We ran PBE+D3(BJ) on TiSnSe₄ (P3̄m1, No. 164) and found that its length of lattice vector a is 3.683 Å and its lattice parameter c is 11.84 Å.
When PtCuAl₃ (P3m1, No. 156) is calculated with DFT-PBEsol, the length of lattice vector a is 4.201 Å and the lattice parameter c is 5.023 Å.